r2SCAN+rVV10 predicts that KZnSb (space group P-6m2) has an electron mass m* in the basal (ab) plane of 0.45 mₑ and an electron effective mass along c of 0.53 mₑ.
r2SCAN meta-GGA gives Ti2Pt2SnSi (space group Pm) a m$_e$* at 6° from [101] of 0.70 mₑ, a m$_e$* along b of 0.81 mₑ and a m$_e$* at 6° from [10−1] of 0.85 mₑ.